Within DFT-PBEsol, intermetallic SrMgZn2 (R-3m) is found to have an elastic stiffness constant C13 of 18.43 GPa, an elastic stiffness constant C33 of 46.67 GPa, an elastic stiffness constant C44 of 11.97 GPa, a ν (Hill average) of 0.295, a longitudinal wave velocity of the polycrystalline aggregate of 3.796 km s⁻¹ and a v_t (polycrystal) of 2.046 km s⁻¹. Within DFT-r2SCAN, YbRu2P2 (I4/mmm) (remark: doubtful: the average over energy may be far from the value at the Fermi level itself, and can even change the other way) is found to have a density of states N(E) averaged over approximately E_F ± 0.4 eV of 1.695 states/eV per atom. Ga2PAs (P4/mmm) was studied in DFT-PBEsol, where its lattice constant a equals 3.684 Å, its lattice constant c equals 5.187 Å, its calculated density equals 5.788 g/cm³, its average distance from each atom to its closest neighbor equals 2.593 Å and its average nearest-neighbor distance around Ga (CN = 6) equals 2.601 Å. A Sn dopant on an Al site in intermetallic CoAl2 (P4/mmm) (sublattice concentration 1/16) was studied in DFT-HSE06, where its density of states N(E) averaged over approximately E_F ± 0.4 eV equals 0.328 states/eV per atom.